First-principles data

compound  symmetry  case  functional  remark  result
Mn₂Co₂₁B₆  #225  -  GGA-PBEsol  -  N(E) within ~0.4 eV of EF 1.138 states/eV per atom; electron spin polarization in an energy window around EF -31.22 %; largest single-site spin moment (m_max) 2.447 μB
HfNbC₂  #123  -  LDA  -  N(E) within ~0.4 eV of EF 0.286 states/eV per atom
InSb₃Te₆  #8  neutral missing Sb atom (v_Sb) (site 3 of 3), 30-atom supercell  r2SCAN+D3(BJ)  doubtful  N(E) within ~0.4 eV of EF 0.374 states/eV per atom
VSiC2  P3m1  P substituting for C (next to 1 Si and 3 V), 5.56% P  GGA-PBE  -  N(E) within ~0.4 eV of EF 0.502 states/eV per atom; total magnetic moment per cell 0.002 μB; largest single-site spin moment (m_max) 0.000 μB
Pt₃Rh₅  #139  -  r²SCAN  -  N(E) within ~0.4 eV of EF 1.492 states/eV per atom
ScCu₂  #139  Pt substitutional on Cu (Pt_Cu), 1 out of 18  GGA-PBE  -  N(E) within ~0.4 eV of EF 0.417 states/eV per atom
HfAl₃  #12  -  GGA-PBE  -  N(E) within ~0.4 eV of EF 0.264 states/eV per atom
NiAs-type CrTe(11-20) surface  -  8.1 Å thin film  GGA-PBE  -  N(E) within ~0.4 eV of EF 0.634 states/eV per atom; electron spin polarization in an energy window around EF 39.62 %; largest single-site spin moment (m_max) 3.598 μB
Sc₆NiTe₂  #157  Se substitutional on Te (Se_Te), 1 out of 6  vdW-DF-cx  -  N(E) within ~0.4 eV of EF 1.088 states/eV per atom
In2GaAs2Sb  P3m1  Zn substituting for Ga, 1 in 4  LDA  -  N(E) within ~0.4 eV of EF 0.124 states/eV per atom
RuIrCu₆Al₈  #65  Ni substitutional on Cu (Ni_Cu) (next to 8 Al and 6 Cu), 8.33% Ni doping  revPBE  -  N(E) within ~0.4 eV of EF 0.244 states/eV per atom
InAlAs₂  #164  -  r²SCAN  -  N(E) within ~0.4 eV of EF 0.329 states/eV per atom
TiNbCo₄  #216  Sn substitutional on Nb (Sn_Nb), 1 out of 4  GGA-PBEsol  -  N(E) within ~0.4 eV of EF 1.425 states/eV per atom; electron spin polarization in an energy window around EF -12.12 %
Ta6CN2  P-31m  -  GGA-PBE  -  N(E) within ~0.4 eV of EF 0.332 states/eV per atom
NiTi2  Fm-3m  neutral Ti vacancy, 24-atom cell  GGA-PBEsol  -  N(E) within ~0.4 eV of EF 1.525 states/eV per atom
ZrMoN₂  #187  neutral H interstitial (Hᵢ), 32-atom supercell  r²SCAN  -  N(E) within ~0.4 eV of EF 0.395 states/eV per atom
L12 La3In  Pm-3m  neutral La vacancy, 32-atom cell  GGA-PBEsol  -  N(E) within ~0.4 eV of EF 1.248 states/eV per atom
ReMoW₂S₈  -  neutral missing S atom (v_S) (next to 1 Mo, 1 Re and 1 W) in a sheet, 36-atom supercell  GFN1-xTB (tight binding)  -  N(E) within ~0.4 eV of EF 0.182 states/eV per atom
Be₂Ir₄GaAl  #166  neutral missing Ir atom (v_Ir) (next to 1 Al, 4 Be and 3 Ga), 32-atom supercell  GGA-PBEsol  -  N(E) within ~0.4 eV of EF 0.359 states/eV per atom
TaC  #156  neutral Ta self-interstitial (Taᵢ), 30-atom supercell  LAK  -  N(E) within ~0.4 eV of EF 0.315 states/eV per atom
Cu₄SbAs  #99  -  AM05  -  N(E) within ~0.4 eV of EF 0.295 states/eV per atom
TaNbW₂Se₈  #25  -  GGA-PBE  -  N(E) within ~0.4 eV of EF 0.353 states/eV per atom
maslovite (PtBiTe)  -  Br substitutional on Te (Br_Te), 1 out of 8  LDA  -  N(E) within ~0.4 eV of EF 0.437 states/eV per atom
W3Mo2N5  Cm  Ta substituting for W (site 3 of 3), 16.7% Ta  AM05  doubtful: the cells may differ in a second way, such as a distortion that only some of them made, so their differences needn't come from the stated change  N(E) within ~0.4 eV of EF 0.476 states/eV per atom
ZrTiN  #65  -  r²SCAN  -  N(E) within ~0.4 eV of EF 0.505 states/eV per atom
KPbP  Imma  -  GGA-PBEsol  doubtful  N(E) within ~0.4 eV of EF 0.264 states/eV per atom
CoNi₃Si₈  #12  neutral missing Ni atom (v_Ni) (site 1 of 2), 36-atom supercell  GGA-PBE  -  N(E) within ~0.4 eV of EF 0.265 states/eV per atom
Zr₂CN  #166  Hf substitutional on Zr (Hf_Zr), 1 out of 14  r²SCAN  -  N(E) within ~0.4 eV of EF 0.235 states/eV per atom
C15 HfZn2  Fd-3m  Nb substituting for Hf, 1 in 8  r2SCAN+SOC  -  N(E) within ~0.4 eV of EF 0.866 states/eV per atom
IrO2  P42/mnm  Ga substituting for Ir, 1 in 8  vdW-DF-C09  -  N(E) within ~0.4 eV of EF 0.447 states/eV per atom
Ir₂AlSi₂  #164  -  GGA-PBE  -  N(E) within ~0.4 eV of EF 0.224 states/eV per atom
FePt₂Ni₅  #123  -  LDA  -  N(E) within ~0.4 eV of EF 1.338 states/eV per atom; electron spin polarization in an energy window around EF -34.23 %; largest single-site spin moment (m_max) 2.743 μB